First-principles data

Ni3GeSi2 in Pm, uniaxially strained by +2% along [001] / SevenNet-0 (machine-learned potential) / strain-induced change in total energy: 0.523 meV per atom / uniaxial stress (tension positive): 0.709 GPa
Ru3PtNiSi5 in P4mm / PBE / D(E) averaged from about 0.2 eV below to about 0.2 eV above EF: 0.253 states/eV per atom
TaNbC2 in P-6m2 / PBEsol / volumetric mass density: 10.90 g/cm3 / mean nearest-neighbor separation: 2.256 Å / unit cell dimension a: 3.028 Å / unit-cell parameter c: 5.713 Å / mean bond length between the C site and its 6 nearest neighbours: 2.258 Å
ordered Hf0.25Zr0.75O2 in Amm2, uniaxial ε_[100] = +1.5%, ε⊥ = 0 / PET-OMAD-S (machine-learned potential) / strain-induced change in total energy: 2.761 meV per atom / uniaxial stress (tension positive): 5.295 GPa
lithium hydroxide (LiOH) in P4/nmm, biaxially strained by +2% in the (001) plane, cell otherwise fixed / rev-vdW-DF2 (remark: doubtful: the differences between the cells may be largely numerical noise or rounding) / effective mass of electrons: 0.68 m_e
Sn2Si3GeN8 in Pm / r2SCAN / calculated lowest direct band-gap energy E_dir: 2.477 eV
Cd3PAs in P-6m2 / SevenNet-l3i5 (machine-learned potential) / V/N: 26 Å3/atom
NiFeB2 in Pmn21, ε_biax = +2.4% in the (001) plane / PBE / V/N: 8 Å3/atom
Cd4Se3S in Pm-3m, +2% biaxial strain in the (001) plane / PBEsol / volumetric mass density: 6.741 g/cm3 / mean nearest-neighbor separation: 2.745 Å / shortest bond length from Cd to its first coordination sphere: 2.745 Å / maximum distance from Cd to its first-shell neighbors: 2.839 Å / strain component in the direction normal to (001): -1.368 %
W2TaN3 in P-3m1, under 9 GPa pressure / SCAN / D(E) averaged from about 0.2 eV below to about 0.2 eV above EF: 0.452 states/eV per atom
CuLiCl2 in R-3m, under 12 GPa pressure / r²SCAN+D3(BJ) / effective mass of electrons: 0.78 m_e
MnHfO3 in R-3 / r²SCAN+rVV10 / calculated Eg: 3.3 eV